First-principles data

r2SCAN+rVV10 run on hafnium ditelluride (P63mc, No. 186), +0.8% biaxial strain in the (0001) plane finished: density of states within about 0.2 eV of the Fermi energy = 0.164 states/eV per atom
PBEsol run on Zn2LaSi2 (P4/mmm, No. 123) finished: density of states within about 0.2 eV of the Fermi energy = 0.338 states/eV per atom
TASK run on CrMo7 (P4/mmm, No. 123) finished: density of states within about 0.2 eV of the Fermi energy = 0.518 states/eV per atom
r2SCAN+D3(BJ) run on TaW2S2Se4 (P3m1, No. 156), at 1 GPa finished: density of states within about 0.2 eV of the Fermi energy = 0.293 states/eV per atom